First-principles data

* wurtzite GaSb (No. 186): PET-OMat-S+D3(BJ) (machine-learned potential) volume per atom 28.8 Å^3/atom
* Ni1 Pt1 Si2 (No. 31), uniaxial [010] strain of -3%: CHGNet 0.3.0 (machine-learned potential) volume per atom 13.9 Å^3/atom